DFT results

Crystal; Space group; System; Theory; Result
CrMo₇N₈; P3m1; tungsten incorporated on the molybdenum sublattice (W_Mo) (site 3 of 3), 1-in-14 replacement; r2SCAN+rVV10; substitutional energy 0.4 eV
OsP₄Ru; P2/m; (1 1 0) surface, 12.6 Å thick; HLE17; work function Φ 5.8 eV
HfPt2Si2; I4/mmm; -; MS1; N(E) within ~0.4 eV of E_F 0.517 states/eV per atom
HfRhScZn; F4̄3m; -; MS-PBEl; N(E) within ~0.4 eV of E_F 0.630 states/eV per atom